[r²SCAN] A15 Mo3Si, Nb_Si defect, Nb doping level: 25%: electronic DOS in a window of about ±0.4 eV centered on the Fermi energy = 0.527 states/eV per atom